Simulation summary

Task: estimate the r2SCAN meta-GGA result for the (11-20) surface of NiAs-type CrTe (space group P63/mmc) (8.1 Å film) (remark: doubtful: it includes the strain energy of another functional's geometry).
Answer: surface energy 0.44 J/m²

Q: What does PET-OMAD-S (machine-learned potential) give for the (100) surface plane of orthorhombic TaMo intermetallic (space group Cmmm) (9.6 Å film)?
A: The surface energy is 3.35 J/m².

Task: estimate the LAK result for the (11-20) surface plane of rhombohedral In4GaAs4Sb (space group R3m) (6.5 Å film) (remark: doubtful: it includes the strain energy of another functional's geometry).
Answer: surface energy 0.59 J/m²

Q: What does SevenNet-0 (machine-learned potential) give for the (100) surface of GaAlN2 (space group P-4m2) (7.9 Å film)?
A: The surface energy is 1.92 J/m².